Calculated properties

At the r2SCAN+rVV10 level, the (001) surface plane of TiNi2Cu (#59) (treated as non-magnetic) shows a surface energy of 2.45 J/m2.